Simulation summary

formula, symmetry, theory, average electron effective mass me* from G0W0 [m_0]
Na4CdP2, R-3m, "G₀W₀@r2SCAN, with spin-orbit coupling where it matters, averaged at 300 K, over all directions", 0.22